| compound | symmetry | theory | remark | mixing energy relative to Co₄N and Pd₄N in the Pm3̄m structure [meV atom⁻¹] |
|---|---|---|---|---|
| Co2Pd2N | P4/mmm | DFT-PBE | doubtful: the cell and its end members may not have kept one structure | -24.80 |